DFT results

crystal & case & theory & remark & result \\
\hline
amorphous SiO2 with a methylated surface, used as a model of SiOCH, having 2.8 Si-CH3 and 1.4 OH per square nanometer & pentakis(dimethylamido)tantalum adsorbed, surface cell area 1.45 nm² & transition-state theory on r²SCAN+rVV10 & not checked against measurements; one patch of a glass that a learned potential made; the slab may have a lower form & activation energy of non-dissociative desorption at 250 °C (Arrhenius) 0.85 eV; log10 of the desorption prefactor of the molecularly adsorbed species in s⁻¹ at 250 °C 19.6; 150 °C rate constant for desorption as the intact molecule, as log10(k/s⁻¹) 9.5; 250 °C rate constant for desorption as the intact molecule, as log10(k/s⁻¹) 11.4; 350 °C rate constant for desorption as the intact molecule, as log10(k/s⁻¹) 12.8 \\
a-Al2O3 slab with 7.2 surface OH per nm² & MoCl5 adsorbed on a full inhibitor layer of hexanethiol (bound by HexSH + OH* → C6H13S* + H2O; 4.5 per nm²), less one molecule per cell,, surface cell area 1.11 nm² & transition-state theory on HSE06-D3(BJ)//r²SCAN+rVV10 & not checked against measurements; one patch of a glass that a learned potential made; the slab has a lower form; with estimated vibrations & activation energy of non-dissociative desorption at 400 °C (Arrhenius) 0.76 eV; 250 °C rate constant for desorption as the intact molecule, as log10(k/s⁻¹) 9.2; 400 °C rate constant for desorption as the intact molecule, as log10(k/s⁻¹) 10.8; 550 °C rate constant for desorption as the intact molecule, as log10(k/s⁻¹) 11.9 \\
a-HfO2 slab with 6.7 surface OH per nm² & (3-aminopropyl)triethoxysilane adsorbed, surface cell area 1.19 nm² & transition-state theory on HSE06-D3(BJ)//r²SCAN+rVV10 & not checked against measurements; one patch of a glass that a learned potential made & activation energy of non-dissociative desorption at 250 °C (Arrhenius) 2.11 eV; 150 °C rate constant for desorption as the intact molecule, as log10(k/s⁻¹) -4.0; 250 °C rate constant for desorption as the intact molecule, as log10(k/s⁻¹) 0.8; 350 °C rate constant for desorption as the intact molecule, as log10(k/s⁻¹) 4.1; 450 °C rate constant for desorption as the intact molecule, as log10(k/s⁻¹) 6.4 \\
bare W(110) surface & tricarbonyl(trimethylenemethane)ruthenium adsorbed on a full inhibitor layer of 3-hexyne (bound by hexyne → C6H9* + ½ H2; 3.4 per nm²), less one molecule per cell,, surface cell area 1.48 nm² & transition-state theory on rev-vdW-DF2//r²SCAN+rVV10 & not checked against measurements; with estimated vibrations & activation energy of non-dissociative desorption at 250 °C (Arrhenius) 0.98 eV; 150 °C rate constant for desorption as the intact molecule, as log10(k/s⁻¹) 8.6; 250 °C rate constant for desorption as the intact molecule, as log10(k/s⁻¹) 10.8; 350 °C rate constant for desorption as the intact molecule, as log10(k/s⁻¹) 12.3 \\
bare Ru(0001) surface & H2O adsorbed on a full inhibitor layer of butylphosphonic acid (bound by BuPO3H2 → PC4H10O3* + ½ H2; 5.7 per nm²), surface cell area 1.57 nm² & transition-state theory on rev-vdW-DF2//r²SCAN+rVV10 & r2SCAN+rVV10 missed its lab check on layers' densities and losses; includes a rearrangement of the surface & activation energy of non-dissociative desorption at 250 °C (Arrhenius) 0.53 eV; 150 °C rate constant for desorption as the intact molecule, as log10(k/s⁻¹) 11.3; 250 °C rate constant for desorption as the intact molecule, as log10(k/s⁻¹) 12.6 \\
a-TiO2 slab with 4.1 surface OH per nm² & H2 adsorbed on a full inhibitor layer of butylphosphonic acid (bound by BuPO3H2 + OH* → PC4H10O3* + H2O; 3.4 per nm²), surface cell area 1.46 nm² & transition-state theory on optB88-vdW//r²SCAN+rVV10 & r2SCAN+rVV10 missed its lab check on layers' densities and losses; one patch of a glass that a learned potential made & activation energy of non-dissociative desorption at 250 °C (Arrhenius) 0.04 eV; 150 °C rate constant for desorption as the intact molecule, as log10(k/s⁻¹) 11.6; 250 °C rate constant for desorption as the intact molecule, as log10(k/s⁻¹) 11.7; 350 °C rate constant for desorption as the intact molecule, as log10(k/s⁻¹) 11.8; 450 °C rate constant for desorption as the intact molecule, as log10(k/s⁻¹) 11.8 \\
bare Cu(111) surface & Hf(NO3)4 adsorbed on a full inhibitor layer of acetylacetone (enol) (bound by Hacac → C5H7O2* + ½ H2; 2.7 per nm²), less one molecule per cell,, surface cell area 1.48 nm² & transition-state theory on optB88-vdW//r²SCAN+rVV10 & not checked against measurements; with estimated vibrations & activation energy of non-dissociative desorption at 250 °C (Arrhenius) 1.78 eV; 150 °C rate constant for desorption as the intact molecule, as log10(k/s⁻¹) -3.4; 250 °C rate constant for desorption as the intact molecule, as log10(k/s⁻¹) 0.6; 350 °C rate constant for desorption as the intact molecule, as log10(k/s⁻¹) 3.4 \\
amorphous Si3N4 with surface densities of 4.3 NH2 and 4.3 NH per nm² & methoxo(methyl)bis(methylcyclopentadienyl)hafnium adsorbed, surface cell area 1.16 nm² & transition-state theory on rev-vdW-DF2//r²SCAN+rVV10 & not checked against measurements; one patch of a glass that a learned potential made; the slab has a lower form & activation energy of non-dissociative desorption at 250 °C (Arrhenius) 0.81 eV; 150 °C rate constant for desorption as the intact molecule, as log10(k/s⁻¹) 10.1; 250 °C rate constant for desorption as the intact molecule, as log10(k/s⁻¹) 11.9 \\
pristine (100) surface of TiN & trimethylindium adsorbed, surface cell area 1.16 nm² & transition-state theory on optB88-vdW//r²SCAN+rVV10 & not checked against measurements & activation energy of non-dissociative desorption at 250 °C (Arrhenius) 1.17 eV; 150 °C rate constant for desorption as the intact molecule, as log10(k/s⁻¹) 4.2; 250 °C rate constant for desorption as the intact molecule, as log10(k/s⁻¹) 6.8; 350 °C rate constant for desorption as the intact molecule, as log10(k/s⁻¹) 8.6; 450 °C rate constant for desorption as the intact molecule, as log10(k/s⁻¹) 9.9 \\
bare Mo(110) & pinacolborane adsorbed, 1.12 nm² cell & transition-state theory on r²SCAN+rVV10 & - & activation energy of non-dissociative desorption at 250 °C (Arrhenius) 2.11 eV; log10 of the desorption prefactor of the molecularly adsorbed species in s⁻¹ at 250 °C 17.5; 150 °C rate constant for desorption as the intact molecule, as log10(k/s⁻¹) -7.6; 250 °C rate constant for desorption as the intact molecule, as log10(k/s⁻¹) -2.8; 350 °C rate constant for desorption as the intact molecule, as log10(k/s⁻¹) 0.4; 450 °C rate constant for desorption as the intact molecule, as log10(k/s⁻¹) 2.8 \\
bare Co(0001) & MoCl5 adsorbed on a full inhibitor layer of 3-hexyne (bound by hexyne → C6H9* + ½ H2; 3.4 per nm²), less one molecule per cell,, 1.47 nm² cell & transition-state theory on optB88-vdW//r²SCAN+rVV10 & not checked against measurements; with estimated vibrations & activation energy of non-dissociative desorption at 400 °C (Arrhenius) 2.28 eV; 250 °C rate constant for desorption as the intact molecule, as log10(k/s⁻¹) -4.1; 400 °C rate constant for desorption as the intact molecule, as log10(k/s⁻¹) 0.8; 550 °C rate constant for desorption as the intact molecule, as log10(k/s⁻¹) 3.9 \\
clean NiSi(010) (Pnma setting, b the shortest axis) & HfCl4 adsorbed on a full inhibitor layer of (dimethylamino)trimethylsilane (bound by SiMe3(NMe2) → SiC5H14N* + ½ H2; 0.9 per nm²), surface cell area 1.13 nm² & transition-state theory on optB88-vdW//r²SCAN+rVV10 & not checked against measurements; the slab has a lower form; with estimated vibrations & activation energy of non-dissociative desorption at 250 °C (Arrhenius) 1.42 eV; 150 °C rate constant for desorption as the intact molecule, as log10(k/s⁻¹) 1.1; 250 °C rate constant for desorption as the intact molecule, as log10(k/s⁻¹) 4.3; 350 °C rate constant for desorption as the intact molecule, as log10(k/s⁻¹) 6.5 \\
bare tetragonal W2N(001), of the β-Mo2N type & RuO4 adsorbed, surface cell area 1.46 nm² & transition-state theory on optB88-vdW//r²SCAN+rVV10 & not checked against measurements; its electronic state is in doubt; the slab has a lower form & activation energy of non-dissociative desorption at 250 °C (Arrhenius) 10.17 eV; 150 °C rate constant for desorption as the intact molecule, as log10(k/s⁻¹) -102.7; 250 °C rate constant for desorption as the intact molecule, as log10(k/s⁻¹) -79.6; 350 °C rate constant for desorption as the intact molecule, as log10(k/s⁻¹) -63.9; 450 °C rate constant for desorption as the intact molecule, as log10(k/s⁻¹) -52.5 \\